DFT results

- rhombohedral KRuSe₂ (potassium ruthenium selenide) (R3m): GGA-PBEsol density of states within about 0.2 eV of the Fermi level 0.940 states/eV per atom, mean Fermi velocity 2.041 10⁵ m/s, shear modulus (Hill average) 25.66 GPa, Young's modulus (Hill average) 67.17 GPa, elastic constant C11 103.5 GPa, elastic constant C12 55.58 GPa
- tetragonal La-Ag-Au compound LaAgAu₂ (I4/mmm), same cell size and shape as LaRhAu₂: HSE density of states within about 0.2 eV of the Fermi level 0.582 states/eV per atom, mean Fermi velocity 4.686 10⁵ m/s
- WMoSi (Pmmn): SCAN density of states within about 0.2 eV of the Fermi level 0.410 states/eV per atom
- Hf2VSe4Te2 (P3m1): r²SCAN+rVV10 density of states within about 0.2 eV of the Fermi level 0.303 states/eV per atom, spin polarisation near the Fermi level 66.13 %, largest spin moment on one atom 1.595 μB
- MoAs2 (C2/m), +4.5% shear strain between [001] and [010]: GGA-PBEsol density of states within about 0.2 eV of the Fermi level 0.337 states/eV per atom, energy relative to the unstrained cell 7.945 meV/atom, shear stress 3.429 GPa
- monoclinic Pt-Al compound PtAl₇ (P2/m): SG4 density of states within about 0.2 eV of the Fermi level 0.369 states/eV per atom
- tetragonal Mg-Pt compound MgPt (P4/mmm): SCAN density of states within about 0.2 eV of the Fermi level 0.226 states/eV per atom
- orthorhombic Ti-Mo-Al-Ag compound TiMo₅AlAg (Pmm2): GGA-PBEsol density of states within about 0.2 eV of the Fermi level 0.945 states/eV per atom, shear modulus (Hill average) 88.40 GPa, Young's modulus (Hill average) 233.7 GPa, Poisson's ratio (Hill average) 0.322, longitudinal speed of sound in a polycrystal 6.115 km/s, transverse speed of sound in a polycrystal 3.136 km/s
- Zn5AuCu2 (I4/mmm), on the lattice of Pd5AuCu2: WC density of states within about 0.2 eV of the Fermi level 0.250 states/eV per atom
- GaAl3N2Sb2 (Cmm2): HSE density of states within about 0.2 eV of the Fermi level 0.174 states/eV per atom
- trigonal TaNb₄CN₄ (P3m1): TPSS density of states within about 0.2 eV of the Fermi level 0.306 states/eV per atom
- rhombohedral HgSnS₂ (mercury tin sulfide) (R3̄m): vdW-DF-C09 density of states within about 0.2 eV of the Fermi level 0.132 states/eV per atom
- tetragonal Ta-Ga-Al compound TaGa₂Al (I4/mmm): WC density of states within about 0.2 eV of the Fermi level 0.194 states/eV per atom, mean Fermi velocity 3.429 10⁵ m/s
- rhombohedral Y₃C (yttrium carbide) (R3̄m): LDA density of states within about 0.2 eV of the Fermi level 1.043 states/eV per atom, mean Fermi velocity 1.985 10⁵ m/s
- orthorhombic Ag-Al compound AgAl₅ (Pmmm): mBEEF (remark: doubtful) density of states within about 0.2 eV of the Fermi level 0.311 states/eV per atom
- orthorhombic Ti₃B₄ (titanium boride) (Immm): AM05 density of states within about 0.2 eV of the Fermi level 0.351 states/eV per atom